[HSE06] Sn4Zn4Te3Se5 (Cm, no. 8) (remark: doubtful: it includes the strain energy of another functional's geometry): configurational energy relative to the ordered Cmm2 structure containing 58% unlike pairs = 2.420 meV per atom